{"compound": "C14H10F2N2O2", "space_group": "P2_1/c", "method": "r²SCAN+rVV10", "energy above the convex hull [meV per atom]": 300, "cohesive energy of the solid [eV atom⁻¹]": 5.21, "calculated density [g cm⁻³]": 1.62}
{"compound": "KMn2Cr3Te8", "space_group": "C2/m", "method": "r²SCAN+rVV10", "volume magnetization μ0M [T]": 0.53, "degree of spin polarisation at the Fermi energy [%]": 77}
{"compound": "Mg3SnTe4", "space_group": "I-42m", "method": "HSE06", "computed energy gap [eV]": 1.43}
{"compound": "Y2Cu4P5", "space_group": "I4/mmm", "method": "r²SCAN", "electronic DOS at the Fermi energy [per eV per atom]": 0.25}